Be1 S2 Zn1 (Pca2_1) by HSE06 => magnetic moment 0.00 μB/atom
Ni1 O8 Sn6 (Fm-3m) by r²SCAN => magnetic moment 0.00 μB/atom
Cs1 Cu1 S1 Si1 Te2 (C222_1) by GGA-PBEsol => magnetic moment 0.00 μB/atom
Be1 Pd6 Th2 (Fm-3m) by r²SCAN => magnetic moment 0.00 μB/atom